r2SCAN on HSE06 geometries run on wurtzite GaN, iridium-for-gallium substitution (Ir_Ga), charge +1, spin 1/2, about Cs symmetry, nucleus: N with 1 Ir at 1.97 Å and 3 Ga at 1.98 to 1.99 Å, 1.97 Å from the atom with the most spin (remark: in a test radical the isotropic part was over 25% off the all-electron value) finished: isotropic hyperfine parameter A_iso of ¹⁴N = 3.26 MHz, nitrogen-14 anisotropic hyperfine parameter (A∥ − a)/2 = 2.92 MHz
HSE06 on r2SCAN+rVV10 geometries run on rock salt AlN with As on 8.33% of the anion sites, Al₄₈N₄₄As₄ supercell, zero stress (remark: the same calculation in r2SCAN+rVV10 missed its lab check) finished: ΔE relative to wurtzite = 454.6 meV per formula unit
r2SCAN on r2SCAN+rVV10 geometries run on α-cristobalite SiO2(101) with 4.9 single silanols per nm², V atom (in Cl2H2O2V; bonded to 2 O and 2 Cl, and to O of the surface) of the adsorbed product of the step O-VOCl2* + H2O → O-VCl2(OH)2* (earlier: VOCl3 binds at O-H and loses Cl as HCl), coverage 0.61 per nm² (remark: the product may have lower forms; less sure, as electrons probably drifted into a level that the hole pulls down) finished: q_Bader(V) with the core hole (hole charge included) = 1.86 e, core-hole-induced increase in the adsorbate's Bader electron count (overestimates CT) = 0.45
LDA on r2SCAN+rVV10 geometries run on a shorted capacitor of polar (Pca21) HfO2 (111) between Ru(0001) electrodes, 6 cation planes thick, hcp Ru strained to fit the film, abrupt single-domain model, polarization counted from cubic fluorite, polarized from bottom to top, with one O vacancy just under cation plane 2 from the bottom (by its place in the cubic fluorite), on a site that is threefold in the bulk, one per 45 Å², neutral cell (remark: not checked against measurements; includes a local reversal of the film's polarization; the defect may be spread over several sites; includes a slide or shear of the stack) finished: vacancy formation energy E_f (O₂ reference at 0 K, no correction) = 5.30 eV
ωB97X-D3(BJ) run on post-reaction complex for the gas-phase ligand metathesis NbHF₄ + AlH₃ → NbH₂F₃ + AlH₂F, multiplicity: singlet finished: r(Al–F) for the bond made in the reaction = 1.65 Å, Mayer bond order (MBO) of the Al–F bond created during the reaction = 1.09
PBE0-D3(BJ)//ωB97X-D3(BJ) run on gas-phase dissociative electron attachment e⁻ + Cr(CO)4(NMe3) → Cr(CO)3(NMe3)⁻ + CO (remark: not checked against measurements; the double hybrid and the other functionals disagree) finished: thermochemical threshold at 0 K = 0.95 eV
rev-vdW-DF2 run on niobium atom replacing platinum in a free-standing 1T-PtS₂ monolayer (remark: not checked against measurements) finished: formation energy when neutral (from bcc Nb and fcc Pt) = -1.01 eV
DFT (PBEsol) run on Co (Fm-3m), Sn on Co's site (remark: the same calculation in RPBE missed its lab check) finished: relaxation volume ΔV_rel = 8.0 Å³, strain derivative of the formation energy under tensile biaxial strain in the (111) plane = -174 meV/%, strain coefficient of the formation energy for uniaxial stress along [100], tension positive = -32 meV/%
r2SCAN+rVV10 run on amorphous Si3N4 with 4.3 F and 4.3 NH per nm², band of the bend of NH bonded to two Si (mixed with the antisymmetric Si-N stretch of NH bonded to two Si; the higher in wavenumber of 2 such; 4 modes per cell), cell area 1.2 nm² (remark: one small patch, and a learned potential made the glass) finished: contribution of the assigned motion to the band = 78 %
RPBE on r2SCAN geometries run on IrAl (Pm3̄m, No. 221), silicon diffusion by exchange with a vacancy, Al-site substitutional–vacancy pair, vacancy also on the Al site (remark: not checked against measurements) finished: solute–vacancy binding energy (positive = attractive) = 0.28 eV
r2SCAN meta-GGA run on CuBe (Pm3̄m, No. 221), (111) face, outermost Cu atom of a stepped slab, thickness 15.4 Å, in-plane cell 3.78 Å × 6.54 Å finished: QTAIM atomic charge = -0.95 e, closest Cu-Be contact = 2.166 Å
RPBE//rev-vdW-DF2 run on N₂O on CO-precovered Ru(0001) (9.8 CO/nm²), surface cell area 1.02 nm² (remark: the same calculation in rev-vdW-DF2 missed its lab check on clean surfaces) finished: Ead (negative = bound) = 0.11 eV
r2SCAN on HSE06 geometries run on rutile TiO2 (P42/mnm), Co on Ti's site, charge +2, spin 3/2, about Cs symmetry, nucleus: O with 3 Ti at 1.94 to 1.97 Å, 3.31 Å from the atom with the most spin, mean of 2 alike (remark: a lower, rearranged state exists) finished: eQV_zz/h at the ¹⁷O nucleus = 1.31 MHz, N↑ − N↓ in the atom's Voronoi cell = 0.023 electrons
r2SCAN+rVV10 run on HfS₂ (P3̄m1, No. 164), 1T polytype, shearing of (0001) planes in the [11̄00] direction, other stresses allowed to relax (remark: the indices depend on the axes' setting, which may be turned 180° about c from the usual one) finished: gap between the layers (at 8.7% shear strain) = 3.065 Å, gap between the layers (at 10.5% shear strain) = 3.083 Å, gap between the layers (at 14% shear strain) = 3.119 Å
optB88-vdW//rev-vdW-DF2 run on reaction Al(CH3CH(CH2)CH3)I* → AlI* + CH3CH(CH2)CH3* on Al/Cu-terminated η2-CuAl(001) (axes b < c < a) (remark: the same calculation in rev-vdW-DF2 missed its lab check) finished: activation energy (Ea) relative to the adsorbed reactant state = 0.61 eV
transition-state theory on r2SCAN+rVV10 run on isolated Ti adatom at the B-type step (triangular microfacet) on Mg(0001) (remark: this method missed its lab check on barriers; the adatom is metastable, as it's lower once it enters or rearranges the surface) finished: k_edge per path for hopping along the step foot (T = 25 °C) = 5.1e+09 s⁻¹, k_edge per path for hopping along the step foot (T = 100 °C) = 1.7e+10 s⁻¹, k_edge per path for hopping along the step foot (T = 250 °C) = 7.2e+10 s⁻¹
RPBE//r2SCAN+rVV10 run on fivefold site of GaF₃(011̄2), reaction Ga* + 3 F* + 3 NH3(g) → Ga vacancy + Ga(NH2)3(g) + 3 HF(g) at a top Ga atom (originally bonded to 5 F), 2.01 nm² surface cell (remark: r2SCAN+rVV10 missed its lab check on which materials etch) finished: overall reaction energy per removed atom = 3.78 eV
r2SCAN + a Boltzmann size-effect model run on alpha-WB (I4₁/amd, No. 141), (110)-oriented single crystal, current in the (110) plane at 90° to [11̄0], completely diffuse boundary scattering at the surfaces (remark: not checked against measurements; its bulk resistivity comes from a calculation that missed its lab check) finished: 295 K resistivity of a square nanowire, 5 nm × 5 nm cross-section = 48.7 μΩ·cm, 295 K resistivity of a square nanowire, 10 nm × 10 nm cross-section = 33.2 μΩ·cm, 295 K resistivity of a square nanowire, 20 nm × 20 nm cross-section = 25.6 μΩ·cm
r2SCAN meta-GGA run on GaSb (F4̄3m, No. 216), sheared along [112̄] on (111), cell otherwise free to relax finished: min. Ga-Sb distance at max. stress (neighbors defined at zero strain) = 2.64 Å, d_max(Ga–Sb) at peak stress over pairs that are neighbors at zero strain = 2.72 Å
optB88-vdW//rev-vdW-DF2 run on decomposition of SiHCl₃* to SiHCl₂* + Cl* over silicon-terminated TaSi₂(101̄2) with preadsorbed bromine (7.9 atoms/nm²), surface cell area 1.53 nm² (remark: the same calculation in rev-vdW-DF2 missed its lab check on clean surfaces' barriers; the layer has a lower arrangement that the search missed; the surface itself rearranges; the layer rearranges into a higher form than its reference, and a lower one may exist; may include a further rebuilding of the surface; only an estimate, as no saddle converged; it binds differently on the clean surface) finished: ΔEa,app (covered − clean), with gas-phase reference states = 1.98 eV
r2SCAN meta-GGA run on amorphous indium-zinc oxide (1:2 In:Zn), O atom (bonded to 2 In and 2 Zn; 3.43 Å from the defect) at an O vacancy (charge +2; the missing O was bonded to 2 In and 1 Zn; nearest metals In at 2.1 Å, Zn at 2.2 Å, In at 2.3 Å, Zn at 2.6 Å and Zn at 3.2 Å) (remark: not checked against measurements; a learned potential made the glass; without the cell's charged background, about 0.2 eV higher per unit of positive charge; with the core hole its sign may differ) finished: O 1s BE shift (initial state only) vs. mean O BE of the defect-free film = 0.23 eV, change in the atom's initial-state O 1s binding energy on introducing the defect = -0.02 eV
LAK on r2SCAN geometries run on amorphous In-Ga-Zn-O (In:Ga:Zn = 1:1:2), In atom (bonded to 6 O; 3.59 Å from the defect) at interstitial H (charge -1; as a hydroxyl; nearest metals Zn at 2.4 Å, Zn at 2.4 Å, Zn at 2.5 Å, Zn at 2.8 Å and In at 2.9 Å) (remark: such values missed their lab check, which had only other elements; a learned potential made the glass; it may ionize in a larger cell; metals trap two of the electrons, and in HSE06 such forms are almost never as stable as charge +1; includes a lasting rearrangement of the glass) finished: ¹¹⁵In quadrupolar coupling constant C_Q = 131 MHz
r2SCAN meta-GGA run on Si (Fd3̄m, No. 227), decohesion at a (111) layer of interstitial nickel atoms, Ni coverage 1.95 atoms nm⁻² or 1 per 4 primitive 1×1 cells of the plane, no net cell charge, cut through a 2.36 Å interlayer gap, Ni embedded in the bulk before separation (remark: on a k-mesh that may miss the band edges) finished: calculated band gap including any defect levels = 0.28 eV
harmonic transition-state theory on optB88-vdW//rev-vdW-DF2 run on the reaction Ta(NH2)I5* → Ta(NH)I5* + H* on N-terminated ε-TaN(10-11) (remark: the same calculation in rev-vdW-DF2 missed its lab check on barriers; only an estimate, as no saddle converged) finished: log10 of the forward rate constant in s⁻¹ at 200 °C = 9.9, log10 of the forward rate constant in s⁻¹ at 300 °C = 10.3, log10 of the forward rate constant in s⁻¹ at 400 °C = 10.6